First-principles data

Formula	Space group	Functional	Remark	Result
ordered Cd0.75Hg0.25SnS	Cm, monoclinic	DFT (PBEsol)	doubtful: the cells may differ in a second way, such as a distortion that only some of them made, so their differences needn't come from the stated change	near-Fermi-level density of states (DOS, window half-width ≈ 0.4 eV) 0.233 states/eV per atom
ordered TiGe0.5Si0.5	Amm2, orthorhombic	SCAN	-	near-Fermi-level density of states (DOS, window half-width ≈ 0.4 eV) 0.490 states/eV per atom
ordered LaSc2In1.5Ga1.5	I4/mmm, tetragonal	r2SCAN+SOC	-	near-Fermi-level density of states (DOS, window half-width ≈ 0.4 eV) 0.624 states/eV per atom; LaSc2In3–LaSc2Ga3 mixing energy (P4/mmm endmembers as reference) 29.98 meV/atom
Ba2Br5	Ibam	r2SCAN meta-GGA	-	near-Fermi-level density of states (DOS, window half-width ≈ 0.4 eV) 0.212 states/eV per atom
LaCuAl	Imm2, orthorhombic	DFT (PBEsol)	-	near-Fermi-level density of states (DOS, window half-width ≈ 0.4 eV) 0.692 states/eV per atom; arithmetic mean of the Voigt and Reuss shear moduli 24.37 GPa; polycrystalline Young's modulus (Hill) 64.10 GPa; highest Γ-point phonon frequency of the simulation cell 282.8 cm^-1; free-carrier plasma energy averaged over all directions 3.076 eV; orientation-averaged ρλ product 19.68 10⁻¹⁶ Ω m²
fcc gold	-	HSE06 hybrid DFT	-	near-Fermi-level density of states (DOS, window half-width ≈ 0.4 eV) 0.270 states/eV per atom
chromium disulfide (CrS2)	Pa-3, cubic	DFT-LDA	-	near-Fermi-level density of states (DOS, window half-width ≈ 0.4 eV) 0.355 states/eV per atom; DOS spin polarization near EF -56.40 %; largest single-site spin moment (m_max) 2.209 Bohr magnetons
MgInSc2Ni	Cmcm, orthorhombic	TM	-	near-Fermi-level density of states (DOS, window half-width ≈ 0.4 eV) 0.608 states/eV per atom
ordered VMoS0.5Se3.5	P3m1, trigonal	DFT (PBEsol)	-	near-Fermi-level density of states (DOS, window half-width ≈ 0.4 eV) 0.277 states/eV per atom; DOS spin polarization near EF -12.78 %; largest single-site spin moment (m_max) 1.080 Bohr magnetons
Rh2CuAl3	P4/mmm	N12	-	near-Fermi-level density of states (DOS, window half-width ≈ 0.4 eV) 0.256 states/eV per atom
Y2SbTe	C2/m, monoclinic	LAK	-	near-Fermi-level density of states (DOS, window half-width ≈ 0.4 eV) 0.391 states/eV per atom
Fe8Co2GaSn	I4/mmm, tetragonal	HSE06 hybrid DFT	doubtful: it relaxed to a cell whose proportions differ from the given one's by over 8%	near-Fermi-level density of states (DOS, window half-width ≈ 0.4 eV) 0.336 states/eV per atom; DOS spin polarization near EF -32.41 %; largest single-site spin moment (m_max) 3.244 Bohr magnetons
ordered Sn0.5Ge0.5	Cm, monoclinic	DFT-LDA	-	near-Fermi-level density of states (DOS, window half-width ≈ 0.4 eV) 0.072 states/eV per atom
Hf2InN2	P2/m, monoclinic	r2SCAN+D3(BJ)	-	near-Fermi-level density of states (DOS, window half-width ≈ 0.4 eV) 0.261 states/eV per atom; arithmetic mean of the Voigt and Reuss shear moduli 65.97 GPa; polycrystalline Young's modulus (Hill) 158.5 GPa; highest Γ-point phonon frequency of the simulation cell 644.1 cm^-1; Poisson's ratio (Hill) 0.201; polycrystalline longitudinal sound velocity 4.165 km/s
Sr2Mo4SiGe3C2	I4mm	r2SCAN meta-GGA	-	near-Fermi-level density of states (DOS, window half-width ≈ 0.4 eV) 0.441 states/eV per atom; highest Γ-point phonon frequency of the simulation cell 699.3 cm^-1; SrMo2Si2C–SrMo2Ge2C mixing energy (P4/mmm endmembers as reference) -0.988 meV/atom
PdAuIn2	P-3m1, trigonal	DFT (PBEsol)	-	near-Fermi-level density of states (DOS, window half-width ≈ 0.4 eV) 0.398 states/eV per atom